Simulation summary

Crystal & Case & Theory & Remark & Aluminum-27 nuclear quadrupole coupling eQV_zz/h [MHz] & net spin within the atom's Voronoi cell [electrons] \\
\hline
2H-AlN & boron-on-aluminum substitution next to the hydrogen interstitial, charge 0, spin 1/2, about Cs symmetry, nucleus: Al with 4 N at 1.88 to 1.92 Å and 1 B at 2.46 Å, 2.46 Å from the atom with the most spin, mean of 2 alike & DD-PBE0 on HSE06 geometries & this charge is never the stable one & -2.21 & 0.059 \\